Calculated properties

MeOH adsorbed on α-cristobalite SiO2(101) with 4.9 Si-CH3 per nm², coverage 0.61 per nm², intact by r2SCAN+rVV10 -> deformation energy of the surface 0.03 eV, deformation energy of the adsorbate 0.01 eV, interaction energy of the deformed adsorbate and surface -0.44 eV, nonlocal dispersion term of the adsorption energy -0.17 eV, zero-point energy change on adsorption 0.04 eV, highest harmonic wavenumber of the adsorbate 3739 cm-1
SiF4 adsorbed on bare monoclinic HfO2(-111), coverage 0.76 per nm², intact by r2SCAN+rVV10 (remark: at best metastable, as a reacted form is lower in r2SCAN+rVV10) -> deformation energy of the surface 1.34 eV, deformation energy of the adsorbate 3.81 eV, interaction energy of the deformed adsorbate and surface -7.22 eV, nonlocal dispersion term of the adsorption energy -0.36 eV, zero-point energy change on adsorption 0.03 eV, highest harmonic wavenumber of the adsorbate 1000 cm-1
Co(CO)3(NO) adsorbed on Si(100)-(2×1), with one OH and one H on each dimer, and every OH on the same side of the row, coverage 0.85 per nm², intact by r2SCAN+rVV10 (remark: at best metastable, as a reacted form is lower in r2SCAN+rVV10) -> deformation energy of the surface 0.05 eV, deformation energy of the adsorbate 0.00 eV, interaction energy of the deformed adsorbate and surface -0.45 eV, nonlocal dispersion term of the adsorption energy -0.25 eV
MoO2Cl2/(2×2)-O/Ir(111) with a quarter monolayer of fcc-site O, molecularly adsorbed at 0.98 per nm² by r2SCAN+rVV10 (remark: a bond of the surface opens) -> deformation energy of the surface 2.25 eV, deformation energy of the adsorbate 2.62 eV, interaction energy of the deformed adsorbate and surface -7.58 eV, nonlocal dispersion term of the adsorption energy -0.73 eV, zero-point energy change on adsorption 0.04 eV, highest harmonic wavenumber of the adsorbate 1009 cm-1
hexafluoroacetylacetone (enol) adsorbed on hydroxylated α-Al2O3(0001), with 15.3 bridging OH per nm², molecularly adsorbed at 0.73 per nm² by r2SCAN+rVV10 (remark: at best metastable, as a reacted form is lower in r2SCAN+rVV10) -> deformation energy of the surface 0.05 eV, deformation energy of the adsorbate 0.06 eV, interaction energy of the deformed adsorbate and surface -0.98 eV, nonlocal dispersion term of the adsorption energy -0.50 eV
TiI4 adsorbed on bare Ru(0001), coverage 0.99 per nm², intact by r2SCAN+rVV10 (remark: partly dissociated, with a bond stretched by over 18%; at best metastable, as a reacted form is lower in r2SCAN+rVV10) -> deformation energy of the surface 0.14 eV, deformation energy of the adsorbate 3.41 eV, interaction energy of the deformed adsorbate and surface -9.38 eV, nonlocal dispersion term of the adsorption energy -1.25 eV, zero-point energy change on adsorption 0.00 eV, highest harmonic wavenumber of the adsorbate 300 cm-1
O3 adsorbed on the clean GaAs(110) surface, molecularly adsorbed at 0.74 per nm² by r2SCAN+rVV10 (remark: at best metastable, as a reacted form is lower in r2SCAN+rVV10; a bond of the surface opens) -> deformation energy of the surface 2.21 eV, deformation energy of the adsorbate 1.52 eV, interaction energy of the deformed adsorbate and surface -6.11 eV, nonlocal dispersion term of the adsorption energy -0.16 eV, zero-point energy change on adsorption 0.02 eV, highest harmonic wavenumber of the adsorbate 863 cm-1
WF6 on OH-terminated 4H-SiC(0001), all top-layer Si dangling bonds capped by OH, molecularly adsorbed at 1.02 per nm² by r2SCAN+rVV10 (remark: an idealized termination) -> deformation energy of the surface 0.00 eV, deformation energy of the adsorbate 0.00 eV, interaction energy of the deformed adsorbate and surface -0.31 eV, nonlocal dispersion term of the adsorption energy -0.21 eV